Ta₂ZrGe₆ in No. 21 by optB86b-vdW (remark: doubtful: it includes the strain energy of another functional's geometry) => enthalpy of mixing ΔH_mix from the P6222 end members ZrGe₂ and TaGe₂ -14.59 meV per atom